Si(100)-(2×1), with one Cl on each dimer atom, one impact of a neutral 25 eV Ne atom, incident along the normal, aimed at a point 0.1 Å from the highest Si atom, on a line that passes 0.75 Å from Cl 1.9 Å above the top and 0.10 Å from Si at the top, slab at 0 K
functional: r2SCAN
remark: not checked against measurements; one trajectory, not a mean
lasting energy change (of the relaxed slab and whatever left it, at rest, over the untouched slab and the free projectile): 7.08 eV

short-circuited W(110)/Hf0.5Zr0.5O2(001)/W(110) capacitor with a polar Pca2_1 film, 8 cation planes thick, ordered alloy, bcc W strained to fit the film, abrupt single-domain model, polarization counted from cubic fluorite, with V in place of all the outermost cations and 1/2 O added for each outermost cation at its top interface
functional: LDA on r2SCAN+rVV10 geometries
remark: not checked against measurements; sensitive to spin
difference between the polarities in the two interfaces' mean electron barrier (polarized up minus down): 0.02 eV

Si-O bond breaking by H3PO4(aq) plus H3O⁺(aq) in SiO2 modeled as a Si(OSiH3)2(OH)-OSiH3 cluster, 3 more waters included explicitly, 1 mol dm⁻³ etchant with its components already associated, proceeds associatively
functional: r2SCAN-D4/SMD//B3LYP-D4
remark: this method missed its lab check; the change with temperature is unreliable
log10 of the Eyring rate per bond in s⁻¹ (80 °C, 1 mol/L of preassociated etchant): 0.0
log10 of the Eyring rate per bond in s⁻¹ (160 °C, 1 mol/L of preassociated etchant): 0.1

ferroelectric Pca2_1 Hf0.5Zr0.5O2(001) film sandwiched between O-terminated RuO2(100) electrodes under short-circuit conditions, 8 cation planes thick, ordered alloy, rutile RuO2 strained to fit the film, abrupt single-domain model, polarization counted from cubic fluorite, with 1/2 O removed and 1/2 N added for each outermost cation at its top interface, at the top electrode
functional: PBEsol on r2SCAN+rVV10 geometries
remark: the same calculation in r2SCAN+rVV10 missed its lab check; an electrode reconstructed; sensitive to spin; includes any change in the interface's bonding
change in the electron barrier on polarization switching (pointing away from the electrode minus toward it): 0.87 eV

P at the fcc Cu Σ13 (510)[001] symmetric tilt boundary, interstitial site of lowest energy, 1 impurity atom per 0.98 nm²
functional: r2SCAN
remark: this method missed its lab check
segregation energy from a substitutional site in bulk Cu (negative if bound): -0.55 eV

S-decorated O vacancy near the interface of amorphous SiO2 on amorphous InGaZnO4, distance from interface 1 into the amorphous InGaZnO4: 0.8 Å
functional: HISS
remark: one site in one model; a metastable level in HSE06; includes a wider rearrangement of the stack; the same calculation in HSE06 missed its lab check
transition level above valence band of amorphous InGaZnO4 (+3/+2): 2.09 eV

the reaction HF* → F* + H* on Si-terminated Mo3Si(110) precovered with 8.9 F per nm², 1.35 nm² cell
functional: optB88-vdW//rev-vdW-DF2
remark: the same calculation in rev-vdW-DF2 missed its lab check on clean surfaces' barriers; the surface itself rearranges; it binds differently on the clean surface
energy of the transition state less that on the clean surface, both relative to the gas: -0.07 eV

Ge(110) with a single hydrogen atom chemisorbed on each first-layer germanium atom, etch step (*Ge)(*GeH)2Ge• + Br2(g) → (*Ge)(*GeH)2GeBr + Br(g) (the dangling bond taking Br from Br2), in-plane cell area of 1.36 nm²
functional: HSE06-D3(BJ)//r2SCAN+rVV10
remark: its k-points omit Γ, so the gap may be too wide
calculated gap of the thin slab with its surface states (before the step): 1.14 eV
highest occupied level of the slab (before the step, relative to vacuum): -5.04 eV
lowest unoccupied level of the slab (before the step, relative to vacuum): -3.90 eV
calculated gap of the thin slab with its surface states (after the step, with any gaseous product gone): 2.46 eV
highest occupied level of the slab (after the step, with any gaseous product gone, relative to vacuum): -5.38 eV
lowest unoccupied level of the slab (after the step, with any gaseous product gone, relative to vacuum): -2.93 eV

amorphous In-Zn oxide (In:Zn = 5:1), In atom (bonded to 4 O; 2.79 Å from the defect) at interstitial H (charge -1; as a hydroxyl; nearest metals In at 2.4 Å, In at 2.7 Å, In at 2.8 Å, In at 2.8 Å and Zn at 3.2 Å)
functional: HSE06 on r2SCAN geometries
remark: such values missed their lab check, which had only other elements; a learned potential made the glass; it may ionize in a larger cell; metals trap two of the electrons, and in HSE06 such forms are almost never as stable as charge +1; includes a lasting rearrangement of the glass
quadrupole coupling C_Q of ¹¹⁵In: 443 MHz

Pd2Si (P-62m), vacancy-assisted Re migration, occupying the Pd lattice site, associated with a missing Pd atom
functional: r2SCAN
remark: not checked against measurements
solute-vacancy binding energy (positive if they attract): 0.21 eV

bixbyite Y2O3, Pd diffusing interstitially, path: the lowest for long-range travel, charge 0
functional: HSE06
remark: not checked against measurements
migration barrier: 0.40 eV

wurtzite GaN (P63mc), complex formed by the N self-interstitial and the N self-interstitial, charge 0, C1 symmetry, local vibrational mode: the 5th highest of 7 found about its light atoms, shared by the defect's N and N, in a phonon gap
functional: r2SCAN
remark: its lab check passed, but had no case like this
harmonic wavenumber: 437 cm-1
harmonic wavenumber (¹⁵N in place of ¹⁴N at both of the defect's N): 428 cm-1
harmonic wavenumber (¹⁵N in place of ¹⁴N at a nearby N): 431 cm-1

Cd-doped SiGe (F-43m, 7.3×10²⁰ cm⁻³, 3.12% of Si sites substituted), neutral dopants arranged periodically in an ordered alloy, fixed undoped r2SCAN cell, without spin-orbit interaction
functional: HSE06 on r2SCAN geometries
remark: not checked against measurements; its carriers are neither clearly free nor bound; the valence band edge is ill-defined
shift on doping of the lowest level into which the valence band edge splits (minority spin): -0.436 eV
spectral weight of the lowest level into which the valence band edge splits (minority spin): 42 %
shift on doping of the second-lowest level into which the valence band edge splits (minority spin): 0.596 eV
spectral weight of the second-lowest level into which the valence band edge splits (minority spin): 56 %

reaction Si3H8* → SiH3SiHSiH3* + H* on Ru/Si-terminated CsCl-type RuSi(110) with 3.1 PF3 per nm² preadsorbed, A = 0.97 nm²
functional: harmonic transition-state theory on optB88-vdW//rev-vdW-DF2
remark: the same calculation in rev-vdW-DF2 missed its lab check on clean surfaces' barriers; an adsorbate has partly split; it may split as it lands
log10 of the forward rate constant in s⁻¹ (200 °C): 5.8
log10 of the forward rate constant in s⁻¹ (300 °C): 7.1
log10 of the forward rate constant in s⁻¹ (400 °C): 7.9

O interstitial close to the Si(001)/HfO2 interface, 8.0 Å into the Si from interface 2, the lower (001) face of Si against HfO2, bonded to 2 Si at charge 0
functional: HISS
remark: one site in one model; shallow levels aren't counted
stable charge across the gap of Si: 0.00 e

bare β-Si3N4(10-10), surface N atom (bonded to 3 Si, and to B of the adsorbate; 0.4 Å above the adsorbate-free surface's top heavy atom) beside intact adsorbed BCl3, coverage 0.76 per nm²
functional: r2SCAN+rVV10
remark: at best metastable, as a reacted form is lower; a bond of the surface opens
shortest bond length N-Si: 1.78 Å
longest bond length N-Si: 2.17 Å
bond length N-B (to the adsorbate): 1.55 Å

IrO2 (P42/mnm), Ag on O's site
functional: optB86b-vdW on r2SCAN geometries
remark: not checked against measurements
solution energy (against bulk Ag and O2): 6.77 eV

the aqueous cleavage of the Sn-O bond of Sn(OH)3-OSn(OH)3 (a cluster model of SnO2) by H3PO4, no further explicit waters, etchant at 1 mol/L, a path on which the metal first binds the new group
functional: r2SCAN-D4/SMD//B3LYP-D4
remark: this method missed its lab check; the change with temperature is unreliable; the metal has fewer neighbors than in many solids, so may react far more easily than its film; the metal may hold too few waters; ωB97M-V's barriers on metals are below measured ones; forms with a further bridge, which can be much lower, were left out
log10 of the Eyring rate per bond in s⁻¹ (80 °C, 1 mol/L of etchant): 6.3
log10 of the Eyring rate per bond in s⁻¹ (160 °C, 1 mol/L of etchant): 7.5

α-Al2O3, substitutional Pd impurity at the Al site, spin-1/2 center with charge -2 and roughly C1 symmetry
functional: HSE06
net spin on all the Al atoms: 0.00 electrons
net spin on all the O atoms: 0.20 electrons
net spin on all the Pd atoms: 0.80 electrons

amorphous In-Ga-Zn oxide (In:Ga:Zn = 1:4:1), O atom (neighbours Ga at 1.79 Å (which has 4 O), Ga at 1.88 Å (5 O), Ga at 2.21 Å (5 O); 3.57 Å from the defect) at an O vacancy (charge +2; the missing O was bonded to 1 In, 2 Ga and 1 Zn; nearest metals In at 2.4 Å, Ga at 2.5 Å, Zn at 2.7 Å, Ga at 2.8 Å and Zn at 3.2 Å), 1 eV broadening, energy scale calibrated to ZnO's measured peak
functional: LAK with a full core hole on r2SCAN geometries
remark: not checked against measurements; a learned potential made the glass; includes a lasting rearrangement of the glass
peak cross-section of the O K-edge absorption (1st of 3 peaks): 1.14 Mb
peak cross-section of the O K-edge absorption (2nd of 3 peaks): 0.70 Mb
peak cross-section of the O K-edge absorption (3rd of 3 peaks): 0.45 Mb

aqueous conversion of [Ce(C6H5O7)(OH)(H2O)4]⁻ (distorted dodecahedral, doublet, ligand bound by 1 alcohol OH and 2 carboxyl O, protonated at coordinated alcohol O) to [Ce(C6H5O7)(OH)(H2O)3]⁻ (pentagonal bipyramidal, doublet, ligand bound by 1 alcohol OH and 2 carboxyl O, protonated at coordinated alcohol O), balanced by liquid water; ligand, in any protonation state: citrate
functional: PBE0-D3(BJ)/SMD//B3LYP-D4 with no outer waters
remark: not checked against measurements
standard Gibbs energy change at 25 °C: -10.0 kJ/mol

Ge–N bond scission by HCl(aq) in the GeF3-NH2 cluster model of an oxidized Ge nitride surface, 3 more waters included explicitly, 1 mol dm⁻³ etchant with its components already associated, proceeds associatively, not by the lowest path found
functional: DLPNO-CCSD(T)/CBS//B3LYP-D4 plus ωB97M-V/SMD solvation
remark: this method missed its lab check
Gibbs energy barrier at 25 °C (largest rise from the reactants or any minimum reached first): 86.9 kJ/mol

cristobalite-like GeSe2 (I-42d), interstitial Pd
functional: DD-RSH-CAM
remark: a lower state may be missing; a further charge may be stable; this method missed its lab check
highest stable charge: 1 e
lowest stable charge: 0.00 e

monoclinic (P21/c) ZrO2 where Y and Gd occupy 3.12% and 3.12% of the cation sites and compensating vacancies occupy 1.56% of the O sites, fully relaxed, single Zr30YGdO63 SQS
functional: LDA
remark: not checked against measurements
shortest edge of the pseudocubic cell: 5.124 Å
middle edge of the pseudocubic cell: 5.184 Å
longest edge of the pseudocubic cell: 5.270 Å